First-principles data

Nb5 Os1 in #65
functional: RPBE
DFT (RPBE) adsorption energy for N*: -1.83 eV

Al2 Mg1 N4 Si1 in #31, Ge-on-Al substitution
functional: the study of a defect in HSE06 (with r2SCAN's lattice and size correction)
impurity donor depth below the bottom of the conduction band with the HSE06 hybrid functional: 1.02 eV
EA − E_VBM of the defect (HSE06): 4.64 eV
HSE06 energy separation between the deepest defect level and the nearest band edge: 1.02 eV

Co24 Hf1 Ir7 Sc16 in #12
functional: r²SCAN
volumetric mass density: 8.71 g cm⁻³
energy above the convex hull of competing phases: 65 meV atom⁻¹
cohesive energy per atom: 5.32 eV atom⁻¹
density of states at the Fermi energy: 0.65 per eV per atom

(0001)-oriented Hg1 Mn1 O6 Te1 surface in #149
functional: r2SCAN+U
remark: may be polar
E_surf: 1.29 J/m2

thortveitite (scandium disilicate), (110) facet
functional: band alignment (HSE06, as a correction to r2SCAN+rVV10)
lower of the HSE06 electron and hole injection barriers from InP: 1.88 eV
HSE06 hole injection barrier from InP at the lowest-energy surface: 3.12 eV
E_CBM − E_CBM(InP) for the most stable facet in HSE06: 1.88 eV

BiSe2 in R-3m
functional: r2SCAN+D4
shear modulus of elasticity: 9 GPa
Young's modulus E: 26 GPa

BiPtSe in P213, (110) surface
functional: r²SCAN
E_surf: 0.61 J/m2

anhydrite II (calcium sulfate)
functional: r2SCAN+rVV10
heat of formation: -2.45 eV atom⁻¹
experimental value: formation enthalpy -1432.7 kJ/mol (298 K)